First-principles data

Calculations on InOSc₂Zr [P4/mmm, #123] with DFT-r2SCAN yield a lattice constant a of 4.374 Å, a lattice constant c of 4.625 Å, a density of 5.854 g/cm³, a mean distance to the nearest neighbour of 2.393 Å and a mean distance from O to its 6 nearest neighbours of 2.229 Å.